At the r2SCAN+U+rVV10 level, VMoF8 (space group C2/m) (remark: the magnetic order is undecided) shows a largest local moment of 1.54 Bohr magnetons, a saturation magnetisation μ_0M_s of 0.23 T and a magnetic energy difference ΔE = E_other − EFM (lowest-energy other order) of 0.0 meV per magnetic atom.
At the r2SCAN+U level, monoclinic NiY2SiO6 (space group C2/c, No. 15) shows a crystallographic density Dx of 4.74 g cm⁻³ and an energy relative to competing phases of 93 meV/atom.